Q: What does r2SCAN give for Zn$_2$Cd$_3$SeTe$_4$ (space group Cm)?
A: The hole eff. mass (directional harmonic avg.) is 0.229 m0.